DFT results

Task: estimate the SevenNet-0 (machine-learned potential) result for CuAgSn2Zn2Mn2Se8 (C2).
Answer: transverse speed of sound in a polycrystal 1.399 km/s and elastic Debye temperature 158.3 K